GGA-PBEsol predicts that MgB2C2 (Pnnm) has a net magnetic moment of 0.00 μB per atom.
r²SCAN gives ZrTaN3 (P63mc) a net magnetic moment of 0.00 μB per atom.
r²SCAN+rVV10 gives CaSnN2 (R-3m) a net magnetic moment of 0.00 μB per atom.
GGA-PBE gives Be2Pd2Sr (Fddd) a net magnetic moment of 0.00 μB per atom.